Formula; Space group; System; Method; Remark; Result
LiAgB₂C₂; Imm2; -; GGA-PBE; doubtful; density of states N(E) averaged over approximately E_F ± 0.4 eV 0.065 states/eV per atom
HfTa₂C₃; C2/m; under uniaxial strain of -1.5% in the [010] direction; GGA-PBE; -; "density of states N(E) averaged over approximately E_F ± 0.4 eV 0.276 states/eV per atom; strain energy per atom 4.057 meV atom⁻¹; tension-positive uniaxial stress -7.570 GPa"
La₃Ti₂ScO₉; P4/mmm; -; GGA-PBEsol; doubtful; density of states N(E) averaged over approximately E_F ± 0.4 eV 0.423 states/eV per atom
ordered Ta₀.₅Nb₀.₅MoNi₆; Pmm2; (001) biaxial strain, ε_∥ = -2.25%, ε_⊥ = 0; GGA-PBEsol; -; density of states N(E) averaged over approximately E_F ± 0.4 eV 0.639 states/eV per atom
Si₂C (disilicon carbide); P3m1; pressurized to 6 GPa; DFT-LDA; -; density of states N(E) averaged over approximately E_F ± 0.4 eV 0.149 states/eV per atom
Mn₂PtPd; Pmmm; under uniaxial strain of +3.6% in the [100] direction; DFT-LDA; doubtful: the run may have ended in a false, metastable or unconverged electronic or spin state; density of states N(E) averaged over approximately E_F ± 0.4 eV 0.622 states/eV per atom
TaW3Si8; Cmmm; -; GGA-PBE; doubtful: the k-mesh, or the interpolation on it, may be too coarse; density of states N(E) averaged over approximately E_F ± 0.4 eV 0.229 states/eV per atom
LaAl₃C₃; P6₃/mmc; -; rev-vdW-DF2; -; density of states N(E) averaged over approximately E_F ± 0.4 eV 0.169 states/eV per atom
NiO; P4/nmm; -; r²SCAN; -; density of states N(E) averaged over approximately E_F ± 0.4 eV 0.654 states/eV per atom
ordered NbMoS₂.₅Se₁.₅; P3m1; -; GGA-PBE; doubtful; density of states N(E) averaged over approximately E_F ± 0.4 eV 0.374 states/eV per atom
Nb5N6; P63/mcm; -0.8% biaxial strain in the (10-10) plane; GGA-PBE; doubtful; density of states N(E) averaged over approximately E_F ± 0.4 eV 0.290 states/eV per atom
GeBiSbTe4; C2/m; -0.5% biaxial strain in the (010) plane; GGA-PBEsol; doubtful: the average over energy may be far from the value at the Fermi level itself, and can even change the other way; density of states N(E) averaged over approximately E_F ± 0.4 eV 0.440 states/eV per atom
HfNb2VO8; Cmmm; +0.8% uniaxial strain along [001]; GGA-PBEsol; doubtful: the average over energy may be far from the value at the Fermi level itself, and can even change the other way; density of states N(E) averaged over approximately E_F ± 0.4 eV 0.406 states/eV per atom
WAl4; Cm; +1% uniaxial strain along [001], other dimensions held; GGA-PBE; doubtful; density of states N(E) averaged over approximately E_F ± 0.4 eV 0.279 states/eV per atom
NbWS₄; P3̄m1; under biaxial strain of -2.25% in the (0001) plane; PBE+D3(BJ); -; "density of states N(E) averaged over approximately E_F ± 0.4 eV 0.350 states/eV per atom; strain energy per atom 16.50 meV atom⁻¹; mean biaxial stress (tension positive) -6.544 GPa"
GeGa3SbS7; P3m1; -; DFT-LDA; -; density of states N(E) averaged over approximately E_F ± 0.4 eV 0.123 states/eV per atom
spinel nickel thioindate; -; under uniaxial strain of -2.25% in the [111] direction; GGA-PBEsol; -; "density of states N(E) averaged over approximately E_F ± 0.4 eV 0.665 states/eV per atom; spin polarization near the Fermi level -23.49 %; largest local spin magnetic moment μ_spin 0.673 μB; strain energy per atom 2.766 meV atom⁻¹; tension-positive uniaxial stress -1.961 GPa"
Nb₅V₂C₃N₄; Imm2; -; GGA-PBE; -; density of states N(E) averaged over approximately E_F ± 0.4 eV 0.541 states/eV per atom
Nb₅MoC₃B₃; P3m1; pressurized to 2.5 GPa; MS2; -; density of states N(E) averaged over approximately E_F ± 0.4 eV 0.419 states/eV per atom
Co₃NiSi₈; R3̄m; pressurized to 20 GPa; GGA-PBE; -; density of states N(E) averaged over approximately E_F ± 0.4 eV 0.241 states/eV per atom
Mo₂CoNiSi₈; P2/m; pressurized to 4 GPa; DFT-LDA; -; density of states N(E) averaged over approximately E_F ± 0.4 eV 0.334 states/eV per atom
Sn₃Ge₈Si₃; Cm; -; GGA-PBE; -; density of states N(E) averaged over approximately E_F ± 0.4 eV 0.083 states/eV per atom
alpha-RhBi₂; -; under biaxial strain of +1.5% in the (001) plane; GGA-PBEsol; -; "density of states N(E) averaged over approximately E_F ± 0.4 eV 0.377 states/eV per atom; strain energy per atom 6.018 meV atom⁻¹; mean biaxial stress (tension positive) 2.644 GPa"
Mo₃TiS₈; P6̄m2; -; rev-vdW-DF2; -; density of states N(E) averaged over approximately E_F ± 0.4 eV 0.151 states/eV per atom